Q: What does ωB97X-D3(BJ) give for the reactant adduct in the vapor-phase ligand-exchange step ReCl5 + AlI3 → ReCl4I + AlClI2 (triplet spin state)?
A: The r(Re–Cl) of the scissile bond is 2.41 angstrom, the Re-Cl Mayer bond order (bond broken by the reaction) is 0.66, the r(Al–I) of the scissile bond is 2.47 angstrom, the Al-I Mayer bond order (bond broken by the reaction) is 1.11, the Re-I internuclear distance for the bond formed in going from reactants to products is 4.19 angstrom and the Mayer bond order (MBO) of the Re–I bond created during the reaction is 0.06.